First-principles data

InGaSTe, sheet by PBEsol → mean in-plane Young's modulus of the sheet 58.10 N/m
Ga2In2TeSe3, two-dimensional structure by PBEsol → mean in-plane Young's modulus of the sheet 56.23 N/m, energy of mixing from InGaSe2 and InGaTe2 as such sheets -2.247 meV/atom
TaS2, two-dimensional structure by r2SCAN → mean in-plane Young's modulus of the sheet 112.6 N/m
SrBa3F4I4, two-dimensional structure by MACE-MPA-0 (machine-learned potential) → mean in-plane Young's modulus of the sheet 32.56 N/m